Computed values

hydroxylated wurtzite ZnO(0001), with 5.6 bridging OH per nm², surface Zn atom (bonded to 3 O, and to Cl of the adsorbate; 1.3 Å below the adsorbate-free surface's top heavy atom; one of 2 alike) beside reacted AlCl3 (split into AlCl2 (on O and Zn) and Cl (on Zn)), coverage 0.92 per nm²
functional: r2SCAN on r2SCAN+rVV10 geometries
remark: the slab has an unscreened polarization field; other products may be lower
ground-state q_Bader(Zn): 1.25 e
QTAIM charge of Zn in the presence of the core hole, including the hole's charge: 1.82 e
difference between the highest and lowest initial-state Zn 2p3/2 shifts of like atoms: 0.20 eV